Simulation summary

VAu3 in P4/nmm, (100) surface, 9.3 Å film by DFT-HSE06 (remark: doubtful: it includes the strain energy of another functional's geometry) -> surface energy 1.07 J/m²
NNiOSc in Pmmm, neutral vacant O site, 32-atom simulation cell by DFT-PBEsol -> density of states within about 0.4 eV of the Fermi level 0.413 states/eV per atom, net spin moment of the cell 0.001 μB, largest spin moment on one atom 1.096 μB
CoIr2Ni in I4/mmm, Zn atom occupying a Co lattice site, 11.1% Zn doping by PBEsol+DMFT -> largest lasting moment of a d shell in the paramagnet 0.428 μB, largest instantaneous moment of a d shell 1.541 μB
CrMnNb2(110) surface in Fm-3m, 4.3 Å thin film by DFT-r2SCAN -> work function 4.40 eV
HfS2Se6Sn3 in Pm, I atom occupying a S lattice site (next to 1 Hf and 2 Sn), site fraction 1/4 by r2SCAN+D3(BJ) -> calculated gap between filled and empty levels 0.000 eV
Te12Th7 in P-6 by DFT-r2SCAN -> lattice constant a 12.57 Å, lattice constant c 4.384 Å
NNb2Zr(100) surface in P4/nmm, 8.2 Å thin film by DFT (LDA) -> calculated band gap 0.00 eV
Sc3Zr in C2/m, Nb atom occupying a Sc lattice site (site 1 of 3), site fraction 1/24 by DFT-r2SCAN -> lattice constant a 6.493 Å, lattice constant b 6.495 Å, lattice constant c 9.623 Å, mean distance from the doped site to its 12 nearest neighbours 3.153 Å, change in volume per atom -1.176 %
AsGa2InSb2 in Pm, neutral vacant Ga site (site 1 of 4), 24-atom cell, chemical potentials of the pure elements by BEEF-vdW (remark: doubtful: it includes the strain energy of another functional's geometry) -> formation energy 1.22 eV
AgBaSi(001) surface in P2_13, 13.6 Å thin film by DFT (LDA) -> density of states within about 0.2 eV of the Fermi level 0.570 states/eV per atom
Co4Fe3 in R-3m by DFT-r2SCAN -> lattice constant a 4.000 Å, lattice constant c 17.17 Å
N2NiS2 in C2/m, neutral vacant N site, 35-atom cell, chemical potentials of the pure elements by PET-OMat-S (machine-learned potential) (remark: doubtful: it includes the strain energy of another functional's geometry) -> formation energy 2.24 eV
AgCa2Pd4Sb3 in P-4m2 by DFT-PBEsol -> density of states within about 0.4 eV of the Fermi level 0.447 states/eV per atom
NiGa4Al in I4/mcm, Zn substituting for Ga, 1 in 16 by r2SCAN+SOC (remark: doubtful) -> density of states within about 0.4 eV of the Fermi level 0.261 states/eV per atom
AgPd2W in P4/mmm, Au atom occupying an Ag lattice site, 25% Au doping by DFT-r2SCAN -> density of states within about 0.4 eV of the Fermi level 0.536 states/eV per atom
Ga2Al3P5 in C2 by DFT-HSE06 -> calculated smallest direct gap 2.831 eV
Sb3ScSe4Te2, two-dimensional (2D) nanosheet by DFT (LDA) (remark: doubtful) -> ionization energy 5.91 eV
Ba2Se3(010) surface in Cmc2_1, 17.6 Å thin film by DFT (LDA) -> ionization energy 4.18 eV
Cd2Hg2MgTe5(100) surface in Imm2, 9.2 Å thin film by HSE12s -> ionization energy 5.73 eV
BiSb2ScSe6 in Cm by rVV10 (remark: without LO-TO splitting) -> highest zone-center phonon 223 cm⁻¹
Pt8Sr3Y in Cm, neutral vacant Pt site (site 4 of 4), 36-atom simulation cell by DFT-PBEsol -> density of states within about 0.4 eV of the Fermi level 0.591 states/eV per atom
FeB-type GeZr by r2SCAN+D3(BJ) -> density of states within about 0.2 eV of the Fermi level 0.223 states/eV per atom
Ga2InSn in P4/nmm by r2SCAN-L (remark: doubtful) -> density of states within about 0.2 eV of the Fermi level 0.531 states/eV per atom
CdCl6CsTl(11-20) surface in P312, 13.6 Å thin film by HISS (remark: doubtful: it includes the strain energy of another functional's geometry) -> surface energy 0.12 J/m²